According to LAK on r2SCAN geometries, an O atom (bonded to 1 In, 1 Ga and 2 Zn; 3.50 Å from the defect) at an O vacancy holding one H (charge -1; as H on metal; the missing O was bonded to 1 In, 1 Ga and 1 Zn; nearest metals In at 1.7 Å, Ga at 1.8 Å, Zn at 2.1 Å, Zn at 2.8 Å and Ga at 3.1 Å) in amorphous InGaZnO₄ cooled from the melt at 3 K/ps (remark: such values missed their lab check; a learned potential made the glass; metals trap two of the electrons, and in HSE06 such forms are almost never as stable as charge +1) has a ¹⁷O C_Q of -1.46 MHz.